First-principles data

## monoclinic zirconium oxide (P2_1/c), oxygen-site carbon, O site with 4 Zr ligands, mean bond length 2.21 Å, net spin moment 1 μB when the charge is +1 and 0 μB when it is 0, metastable geometry at charge +1
HSE06 hybrid DFT results
remark: one charge is never the lowest (negative U); the host also self-traps holes; such barriers missed their lab check, and real ones can be far lower
classical barrier for hole capture at charge state 0 (configuration-coordinate diagram): 0.66 eV
Marcus barrier height for hole trapping at the defect with charge 0: 0.63 eV

## alpha-aluminium oxide, complex of aluminum-site gallium and the aluminum vacancy, charge 0, spin 3/2, about C1 symmetry, nucleus: O with 4 Al at 1.86 to 2.07 Å, 5.56 Å from the atom with the most spin
HSE06 hybrid DFT results
remark: a state with opposed spins is lower; the ground state is unsure
spin-up minus spin-down p occupation in the atom's PAW sphere: 0.130 electrons

## bare CoSi2(111) slab whose topmost trilayer is Si–Co–Si, Cl atom (bonded to Si and Co of the surface) of reacted PCl3 (split into P (on Co and Si), 2 × Cl (on Si) and Cl (on Co and Si)), adsorbed at an areal density of 0.91/nm²
PBEsol ΔSCF on r2SCAN+rVV10 geometries results
remark: not checked against measurements; other products may be lower
Cl 2p3/2 binding energy shift relative to Cl bonded to P in gas-phase PCl3 (work function of the adsorbate-free surface added): -1.98 eV

## a shorted capacitor of polar (Pca21) Hf0.5Zr0.5O2 (001) between O-ended RuO2(100) electrodes, 8 cation planes thick, ordered alloy, rutile RuO2 strained to fit the film, abrupt single-domain model, polarization counted from cubic fluorite, with 1 O removed for each outermost cation at its top interface, polarized away from the top interface
PBEsol on r2SCAN+rVV10 geometries results
remark: not checked against measurements; an electrode reconstructed; sensitive to spin
out-of-plane electric field E_film (negative if opposed to the polarization P): -2.3 MV/cm

## activated complex in the gas-phase protolytic reaction between BCl(NH2)2 and NH3 that yields B(NH2)3 and HCl, singlet-state reaction
ωB97X-D3(BJ) results
imag. freq. (abs. value): 235 1/cm
overall charge on the first reactant's atoms by Hirshfeld (stockholder) partitioning: -0.38 e

## amorphous In-Ga mixed oxide with a molar In-to-Ga ratio of 1:1, In atom (bonded to 5 O; 3.86 Å from the defect) at an O vacancy with one H 2.4 Å away (charge -1; as H on metal; the missing O was bonded to 1 In and 2 Ga; the metals nearest to the vacant site are Ga at 1.3 Å, In at 1.9 Å, Ga at 2.2 Å, Ga at 3.6 Å and In at 3.6 Å)
LAK on r2SCAN geometries results
remark: such values missed their lab check, which had only other elements; a learned potential made the glass; metals trap two of the electrons, and in HSE06 such forms are almost never as stable as charge +1
indium-115 quadrupolar coupling C_Q: 220 MHz

## 4H-SiC (P63mc), S on C's site next to vanadium (V, which isn't a vacancy) on Si's site, 4H polytype, charge +2, spin 1/2, on the quasi-cubic site of C and the quasi-cubic site of Si, about Cs symmetry, nucleus: Si with 4 C at 1.86 to 1.93 Å, 2.67 Å from the atom with the most spin, mean of 2 alike
r2SCAN on HSE06 geometries results
remark: the isotropic part lacks core polarization
²⁹Si a_iso: -30.2 MHz
b(²⁹Si) (A∥ = a + 2b): -1.38 MHz

## bare θ-TaN(0001), ending in Ta, surface Ta atom (bonded to 3 N, and to Ru of the adsorbate; level with the adsorbate-free surface's top heavy atom; one of 3 alike) beside reacted RuO4 (split into Ru (on Ta) and 4 × O (on Ta)), coverage 1.12 per nm²
r2SCAN ΔSCF on r2SCAN+rVV10 geometries results
remark: its lab check passed, but had no case like this; the surface is metastable, as it has a lower form; other products may be lower
Ta 4f7/2 relative binding energy (substrate line set to zero): -0.65 eV
initial-state Ta 4f7/2 chemical shift referenced to the substrate signal: -0.28 eV
Ta 4f7/2 final-state shift vs. the substrate line: -0.37 eV

## InGaZnO4 (amorphous, low density, 5.24 g/cm³), Zn atom (bonded to 4 O; 2.96 Å from the defect) at an O vacancy holding one H (charge -1; as H on metal; the missing O was bonded to 1 In, 1 Ga and 1 Zn; nearest metals Ga at 1.5 Å, Zn at 1.7 Å, In at 2.3 Å, Zn at 3.0 Å and Zn at 3.3 Å)
r2SCAN meta-GGA results
remark: such values missed their lab check; a learned potential made the glass; it may ionize in a larger cell; metals trap two of the electrons, and in HSE06 such forms are almost never as stable as charge +1
⁶⁷Zn quadrupole coupling constant (C_Q): -15.7 MHz
electric field gradient asymmetry parameter: 0.60

## unpassivated tetragonal W2N(001) slab with the β-Mo2N structure, ordered monolayer of the amine C18H39N (R-NH2 → RNH2*, R = octadecyl), coverage 3.64 molecules nm⁻², 2 per surface cell
rev-vdW-DF2 results
total number of gauche linkages in the tails: 0 per cell
mean molecule–substrate bond count: 1 per molecule
bond length ⟨r(N_mol–W_surf)⟩: 2.26 Å

## hexagonal cobalt metal (Co) (P6_3/mmc), under uniaxial strain perpendicular to (0001), in-plane lattice parameters fixed
DFT (PBEsol) results
remark: past the first instability in PBEsol
magnetic moment per 2-atom cell at 30% tensile strain: 3.61 μB

## zinc blende ZnSe (F-43m), sodium interstitial, at the global minimum of its migration energy profile
HSE06 hybrid DFT results
remark: not checked against measurements
relaxation volume ΔV_rel of the +1 charge state, Fermi energy at the valence band edge: 17.1 Å3
Ω_rel for q = +1 with EF at the conduction-band minimum: 28.6 Å3

## aminated monoclinic HfO2(001) (bridging NH2: 3.8 nm⁻², bridging OH: 3.8 nm⁻²), O atom (in C6O6W; bonded to C; 3.3 Å above the adsorbate-free surface's top heavy atom; one of 3 alike) of reacted W(CO)6 (turned into C6H2NO6W (with NH2 from the slab, on Hf)), adsorbed at an areal density of 0.95/nm²
HSE06 ΔSCF on r2SCAN+rVV10 geometries results
remark: its lab check passed, but had no case like this; the surface is metastable, as it has a lower form; other products may be lower
O 1s BE (vs. E_vac of the adsorbate-free surface, one-point calibration to experiment): 537.82 eV
O 1s relative binding energy (substrate line set to zero): 3.13 eV

## amorphous In-Zn mixed oxide with a molar In-to-Zn ratio of 1:5, Zn atom (bonded to 4 O; 2.12 Å from the defect) at an O vacancy (charge +2; the missing O was bonded to 4 Zn; nearest metals Zn at 1.9 Å, Zn at 2.0 Å, Zn at 2.1 Å, Zn at 2.9 Å and Zn at 3.3 Å)
LAK on r2SCAN geometries results
remark: such values missed their lab check; a learned potential made the glass
⁶⁷Zn quadrupole coupling constant (C_Q): -10.0 MHz

## Ru(C6H6)(chd) adsorbed on Al/Ru-terminated RuAl(110), chd: 1,3-cyclohexadiene
r2SCAN+rVV10//rev-vdW-DF2 results
remark: the same calculation in rev-vdW-DF2 missed its lab check; the slab's lower magnetic state isn't used
adsorption energy (negative values indicate binding): -1.27 eV
formation energy E_f with respect to solid ruthenium and gaseous CH4 and H2: 14.15 eV

## Si2Cl6/AlN(10-10) adsorption system with a bare substrate, coverage 1.08 per nm², reacted: split into Si2Cl4 (on Al and N) and 2 × Cl (on Al), 2 Si-Cl bonds opened
r2SCAN+rVV10 results
remark: not checked against measurements; other products may be lower
ΔE_ads, reactive, from the gas phase (exothermic < 0): -6.41 eV

## the aqueous cleavage of the Si-O bond of Si(CH3)(OH)2-OSi(OH)3 (a cluster model of a low-k organosilicate) by HF with HCl, 3 further explicit waters, etchant at 1 mol/L, its parts already together, associative path
LC-ωPBE-D3(BJ)/SMD//B3LYP-D4 results
remark: this method missed its lab check
ΔGRC relative to isolated reactants (T = 25 °C): 13.2 kJ mol⁻¹
Gibbs energy change at 25 °C on going from the separated reactants to transition state 1 (Si-F formation accompanied by 2 H transfers): 48.5 kJ mol⁻¹
relative Gibbs energy of intermediate 1 (adduct, 25 °C, separated reactants = 0): 38.7 kJ mol⁻¹
free energy of the hydrogen-transfer transition state TS2 with respect to the isolated reactants at 25 °C: 45.8 kJ mol⁻¹
relative Gibbs energy of the adduct INT2 (25 °C, separated reactants as zero): 42.3 kJ mol⁻¹
relative free energy of the product complex (PC) at 25 °C, with the sum of the isolated reactants set to zero: 3.4 kJ mol⁻¹

## hydrogenated amorphous silicon carbide (SiC:H) with 42% H (modelled as Si40C44H60), reaction Si-CH3 + HBr → Si-Br + CH4 of one molecule with one Si-CH3 bond, at one 1.89 Å bond picked as typical, with the attacked Si bonded to 4 C, and the leaving C to 3 H and 1 Si at angles of 111°, 111° and 112° to the bond
r2SCAN on r2SCAN+rVV10 geometries results
remark: barely checked against measurements; the glass is a bond-switching model; probably about 0.2 eV too low, to judge by coupled cluster on molecules
reaction barrier measured from the free molecule and the empty glass: 1.91 eV
transition-state energy above the molecule's lowest state beside the bond: 0.76 eV

## amorphous Ru80P20 with one added Bi atom, seeded in the largest open-volume sites and relaxed, site-averaged
RPBE on r2SCAN geometries results
remark: the same calculation in r2SCAN missed its lab check; a learned potential made the glass; other atoms move most in some hops; single hops understate the barrier to diffusion
lowest barrier for a single hop: 2.00 eV

## wurtzite gallium mononitride (P6_3mc), complex of gallium-site manganese and nitrogen-site sulfur, total magnetic moment 3 μB for q = +2 and 4 μB for q = +1
r2SCAN meta-GGA results
remark: the pair isn't bound at some charges
mass-weighted atomic displacement between the relaxed +2 and +1 charge states: 1.49 amu^½ Å
maximum ionic displacement between the +2 and +1 charge states: 0.14 Å

## amorphous Ga-Zn mixed oxide with a molar Ga-to-Zn ratio of 1:2, O atom (bonded to 4 Zn at 1.96 to 2.09 Å), pristine, quenched model 3
r2SCAN meta-GGA results
remark: such values missed their lab check; a learned potential made the glass
C_Q (e²qQ/h) of ¹⁷O: -1.60 MHz
electric field gradient asymmetry parameter: 0.24

## amorphous In-Zn mixed oxide with a molar In-to-Zn ratio of 2:1, O atom (of a hydroxyl; neighbours In at 2.22 Å (which has 6 O), In at 2.25 Å (6 O), In at 2.37 Å (6 O); H at 0.983 Å; 0.98 Å from the defect) at interstitial H (charge +1; as a hydroxyl; nearest metals In at 2.7 Å, In at 2.8 Å, Zn at 2.8 Å, In at 2.9 Å and In at 3.1 Å)
HSE06 ΔSCF on r2SCAN geometries results
remark: a learned potential made the glass; without the cell's charged background, about 0.2 eV higher per unit of positive charge
XPS chemical shift ΔEb of the O 1s level relative to its mean in the defect-free film: 1.45 eV

## CH3CH2I* → CH3CHI* + H* on Mo(110) precovered with 10.7 CO/nm², slab cell with a surface area of 1.12 nm²
rev-vdW-DF2 results
length of the breaking C-H bond in the transition state: 1.55 Å
transition-state imaginary-mode wavenumber with immobile slab atoms, sign dropped: 871 1/cm
net charge on the adsorbate at the saddle point (Bader partitioning): -0.02 e
zero-point vibrational energy correction to the forward reaction barrier: -0.17 eV

## hydroxylated hexagonal La2O3(0001), with 10.0 OH per nm², etch step HBr(g) → Br (on 2 La) + H (on 1 OH) (HBr splitting its H-Br bond, starting over La and O), A_cell = 1.20 nm²
RPBE//r2SCAN+rVV10 results
remark: not checked against measurements; the surface has many forms, and lower ones may exist; the surface is metastable, as it has a lower form
product energy minus the sum of the isolated reactant energies: -1.01 eV

## amorphous In-Ga-Zn-O (In:Ga:Zn = 1:2:1), O atom (bonded to 1 In, 1 Ga and 1 Zn; 2.90 Å from the defect) at an O vacancy holding one H (charge -1; as H on metal; the missing O was bonded to 1 In and 2 Ga; nearest metals Ga at 1.9 Å, In at 2.0 Å, Ga at 2.5 Å, Zn at 2.7 Å and In at 3.1 Å)
LAK on r2SCAN geometries results
remark: such values missed their lab check; a learned potential made the glass; metals trap two of the electrons, and in HSE06 such forms are almost never as stable as charge +1; includes a lasting rearrangement of the glass
C_Q (e²qQ/h) of ¹⁷O: 4.37 MHz

## Ge(100)-(2×1), with one SH and one H on each dimer, and every SH on the same side of the row, band of the Ge-H stretch of GeH bonded to three Ge (one mode per cell) at the reacting site after the step S-H* + MoO2Cl2 → S-MoO2Cl* + HCl, 1.3 nm² cell
DFT (PBEsol) results
remark: not checked against measurements; the product may have lower forms; rough, from few k-points
absolute IR intensity A per cell (E ∥ surface, both directions summed): 86 km/mol

## Ti(OiPr)4 adsorbed on bare Pt(111), coverage 0.60 per nm², intact
vdW-DF2 results
minimum Ti-Pt distance between adsorbate Ti and surface Pt: 2.96 Å

## adsorbate-free RuO2(110), ordered monolayer of the carboxylic acid C13H26O2 (R-COOH → RCOO* + H*, R = dodecyl, H* on a surface anion), coverage 2.55 molecules nm⁻², 1 per surface cell
rev-vdW-DF2 results
remark: r2SCAN+rVV10's magnetism here may be an artefact; without spin, though the layer may be magnetic
total number of gauche linkages in the tails: 1 per cell
mean molecule–substrate bond count: 2 per molecule
bond length ⟨r(O_mol–Ru_surf)⟩: 2.09 Å

## amorphous In2O3, O atom (bonded to 3 In; 3.86 Å from the defect) at an O vacancy with one H 3.3 Å away (charge -1; as H on metal; the missing O was bonded to 3 In; the metals nearest to the vacant site are In at 1.4 Å, In at 1.9 Å, In at 2.3 Å, In at 3.1 Å and In at 3.8 Å)
r2SCAN meta-GGA results
remark: not checked against measurements; a learned potential made the glass; metals trap two of the electrons, and in HSE06 such forms are almost never as stable as charge +1; without the cell's charged background, about 0.2 eV higher per unit of positive charge; with the core hole its sign may differ
initial-state O 1s core-level binding energy shift relative to the O average in the defect-free film: -0.13 eV
initial-state O 1s core-level shift (CLS) from the same atom's binding energy in the pristine structure: -0.04 eV

## clean gold (111) surface, ordered monolayer of the phosphonic acid C2H7O3P (R-PO(OH)2 → RPO3H* + ½ H2, R = ethyl)
r2SCAN+rVV10 on rev-vdW-DF2 geometries results
remark: this kind of calculation missed its lab check; without the herringbone reconstruction
packing density with the lowest energy per molecule among 3.43, 3.92 and 4.58: 4.58 molecules/nm²

## cubic ordered Mg0.125Zn0.875Se (F-43m), selenium-site arsenic, site 16e of an ordered alloy, 4 Zn neighbours, ⟨d⟩ = 2.47 Å
DD-RSH-CAM results
remark: a charge may not be stable; a further charge may be stable; this method missed its lab check
highest stable charge q: 3 e
lowest stable charge state: -1 e

## the transition state of the gas-phase protolysis GeH4 + (CH3)2NNH2 → GeH3NHN(CH3)2 + H2, singlet path
ωB97X-D3(BJ) results
imag. freq. (abs. value): 1337 1/cm
internuclear distance R(Ge–H) of the additional bond between the two reactant fragments: 2.09 Å
Mayer bond order of the extra germanium–hydrogen bond connecting the two reactant fragments: 0.14
overall charge on the first reactant's atoms by Hirshfeld (stockholder) partitioning: -0.14 e